First-principles data

We ran r2SCAN+rVV10 on a surface O atom (bonded to Si, and to Hf of the adsorbate; 0.2 Å below the adsorbate-free surface's top heavy atom) beside the adsorbed product of the step O-H* + HfCl4 → O-HfCl3* + HCl on dried amorphous SiO₂ surface with strained, exposed Si and a free OH density of 1.4 nm⁻² (surface coverage 0.69 nm⁻²) (remark: one small patch, and a learned potential made the glass; the surface is metastable, as it has a lower form; the product may have lower forms) and found that its r(O-Si) is 1.63 Å and its surface–adsorbate O–Hf bond length is 1.90 Å.